Calculated properties

1. CH3CO adsorbed at 15.3 Si nm⁻² precoverage on the Ni-terminated δ-Ni2Si(100) surface (axes b<a<c), 1.05 nm² cell: r2SCAN+rVV10//rev-vdW-DF2 (remark: the same calculation in rev-vdW-DF2 missed its lab check on clean surfaces; the surface itself rearranges) reaction energy to form it from the gases CH4, H2O and H2 1.54 eV, change in adsorption energy relative to the clean surface (positive = weaker binding) -0.24 eV
2. interstitial H in amorphous In-Ga-Zn oxide (In:Ga:Zn = 2:2:1), 168-atom sample no. 8: HISS (remark: a learned potential made the glass; the activation energy is too high, to judge by measurements) long-range migration barrier from the lowest-energy site, charge state +1 1.10 eV